Computed values

N on O's site near the interface of amorphous HfO2 on amorphous InGaZn4O7, 0.5 Å into the amorphous InGaZn4O7 from interface 1 by r2SCAN (remark: one site in one model; shallow levels aren't counted; the defect moves or rebonds away from this site; a more oxidized form may be more stable; its depth differs with its charge) -> stable charge with the Fermi level at the VBM of amorphous InGaZn4O7 5 e
oxygen interstitial close to the amorphous Al2O3/amorphous InGaZn4O7 interface, 5.7 Å into the amorphous InGaZn4O7 from interface 1, bonded to 1 Ga + 2 Zn at charge +1, bonded to 3 Ga at charge -2 by TASK (remark: one site in one model; shallow levels aren't counted; includes a wider rearrangement of the stack; the defect moves or rebonds away from this site; its depth differs with its charge) -> stable charge with the Fermi level at the VBM of amorphous InGaZn4O7 1 e, stable charge with the Fermi level at the CBM of amorphous InGaZn4O7 -2 e